## ZnGa₂GeN₄ [Pmn2₁, #31]
HSE06 hybrid DFT results
formation energy per atom: -0.41 eV per atom

## Nd2CdSb4 [P-4m2]
r2SCAN+rVV10 results
formation energy per atom: -0.86 eV per atom

## NbP [P-6m2]
r2SCAN+rVV10 results
formation energy per atom: -1.11 eV per atom

## Ca₂Ta₂O₇ (calcium pyrotantalate) [Imma, #74]
HSE06 hybrid DFT results
formation energy per atom: -3.13 eV per atom